First-principles data

At the r2SCAN level, Cu substituting for Si at the (211) twin boundary in C11b MoSi2 (substituting for Si 1.2 Å from the boundary plane, one solute atom per 0.85 nm²) (remark: not checked against measurements) shows a segregation energy relative to a substitutional site in bulk MoSi2 (negative = favorable segregation) of -0.84 eV.